Calculated properties

Compound  Case  Theory  Remark  Thermochemical threshold at 0 K [eV]
gas-phase ion-pair formation e⁻ + Ru(acac)(cod) → Ru(cod)⁺ + acac⁻ + e⁻  acac: acetylacetonato, cod: 1,5-cyclooctadiene  B2GP-PLYP-D3(BJ)//ωB97X-D3(BJ)  not checked against measurements  7.71
gas-phase dissociative electron attachment e⁻ + AlH(OiPr) → AlH⁻ + OiPr  -  ωB97M-V//ωB97X-D3(BJ)  not checked against measurements  3.26
gas-phase dissociative ionization e⁻ + PH2(NEt2) → PH(NEt2) + H⁺ + 2 e⁻  -  PBE0-D3(BJ)//ωB97X-D3(BJ)  not checked against measurements  16.59
dissociative electron ionisation of isolated GaH(NH2)2 (products: GaH(NH2), NH2⁺, 2 e⁻)  -  B2GP-PLYP-D3(BJ)//ωB97X-D3(BJ)  not checked against measurements  14.96